DFT results

VNiRh4Ga2 (P4/mmm) by PBEsol → magnetic moment 0.00 μB/atom
Ti4GeN3 (P63/mmc) by linear response in r²SCAN → electron-phonon coupling λ in r2SCAN 0.55
La2MgSnTe6 (Pmm2) by r²SCAN+rVV10 → volume 32.2 Å³/atom
Sc2Si5Sb3 (R3m), non-spin-polarized by r²SCAN+rVV10 → volume 23.2 Å³/atom
Sn3NbTe5 (Cmcm) by r²SCAN+rVV10 → formation energy -0.08 eV/atom
LaMn3V4O12 (Im-3) by r²SCAN+U → magnetic moment 1.00 μB/atom
Ti3CrC4 (Cmmm) by r2SCAN (remark: the magnetic order is undecided) → largest atomic moment 1.72 μB, magnetisation 0.26 T, size of the spin polarisation at Fermi level 44 %, lead of parallel spins over the best other order 1 meV per magnetic atom
Cr2Mn2Ir3Pt (Pmm2) by r2SCAN → shear modulus 100 GPa, Young's modulus 258 GPa
Mn3Sb8 (C2/c) by r2SCAN → density 6.52 g/cm³, energy above competing phases 64 meV/atom, cohesive energy 2.80 eV/atom, states at Fermi level 0.26 per eV per atom
Zn3AuInO5 (P3m1) by HSE06 → theoretical band gap 1.20 eV
trititanium pentaoxide (P2_1/c) by r²SCAN+U → shear modulus 79 GPa, Young's modulus 208 GPa
BiTi11N11 (P4/nmm) by r2SCAN → magnetic moment 0.00 μB/atom
ZnCrF4 (P-1) by r²SCAN+U → theoretical least direct gap 1.15 eV
InGeSb (P3) by r²SCAN+rVV10 → energy above competing phases 67 meV/atom, cohesive energy 3.23 eV/atom, states at Fermi level 0.10 per eV per atom
Nb5Pd (Cmmm) by r2SCAN → volume 17.4 Å³/atom
V2CoRuAs2 (P21/m) by r2SCAN → largest atomic moment 1.80 μB, magnetisation 0.00 T, lead of parallel spins over the best other order -124 meV per magnetic atom